Computed values

Task: estimate the r²SCAN+rVV10 result for ClF3 on clean AlN(10-10) (coverage 1.08 per nm², reacted: split into Cl (on N) and 3 × F (on Al), 3 Cl-F bonds opened).
Answer: shortest bond from adsorbate Cl to surface N 1.78 Å and shortest bond from adsorbate F to surface Al 1.65 Å